First-principles data

Q: What does HSE06 give for the (110) surface of CsCl-type CsI in Pm-3m (9.6 Å film)?
A: The ionization energy is 5.57 eV.
Measurements on CsI (Pm-3m) find an ionisation energy of 6.45 eV (photoelectric threshold).